Calculated properties

Task: estimate the transition-state theory on rev-vdW-DF2//r2SCAN+rVV10 result for the reaction N-H* + MoO2Cl2 → N-MoO2Cl* + HCl at a full inhibitor layer of butylamine (bound by BuNH2 → C4H11N*; 1.7 per nm²) on amorphous Si3N4 with surface densities of 4.3 NH2 and 4.3 NH per nm² (A = 1.16 nm², P = 10 Pa) (remark: not checked against measurements; an unconfirmed saddle; its edge-sharing tetrahedra may be unusually reactive; one patch of a glass that a learned potential made; the separated products may be too high; the slab has a lower form; with estimated vibrations).
Answer: log10 of the net rate per site in s⁻¹, ignoring competing reactions (250 °C) 1.7, log10 of the net rate per site in s⁻¹, ignoring competing reactions (400 °C) 3.3 and log10 of the net rate per site in s⁻¹, ignoring competing reactions (550 °C) 3.1